[HSE12s] intermetallic ScAuAg (I4mm), -1% uniaxial strain parallel to [110]: density of states within about 0.2 eV of the Fermi level = 0.287 states/eV per atom, mean Fermi velocity = 6.655 10⁵ m/s, energy relative to the unstrained cell = 1.104 meV/atom, uniaxial stress, positive in tension = -1.957 GPa
[r2SCAN meta-GGA] gold indium gallium telluride Au2InGaTe4 (I-42m): density = 7.125 g/cm³, mean distance to the nearest neighbour = 2.707 Å, lattice constant a = 6.326 Å, lattice constant c = 12.69 Å, mean distance from the Au site to its 4 nearest neighbours = 2.726 Å
[optB88-vdW] Y2SeS (R3m): density of states within about 0.2 eV of the Fermi level = 0.169 states/eV per atom
[r²SCAN+rVV10] vanadium titanium molybdenum telluride VTiMo2Te8 (Pmm2) (remark: without LO-TO splitting): top optical phonon = 287 cm-1